First-principles data

PBE+D3(BJ) gives Cu$_2$ZnSiSe$_4$ in P$\bar{3}$m1 a volumetric mass density of 5.246 g/cc, an average nearest-neighbor distance of 2.318 angstrom, a unit cell dimension a of 3.661 angstrom, a lattice parameter c of 14.63 angstrom and a Cu-site bond length averaged over the 2 nearest neighbours of 2.248 angstrom. Measurements on Cu2ZnSiSe4 (Pmn21) find a density of 5.25 g/cm³.